r2SCAN gives Hf2MoCu (space group Fm-3m) a density of states at the Fermi level of 0.64 per eV per atom.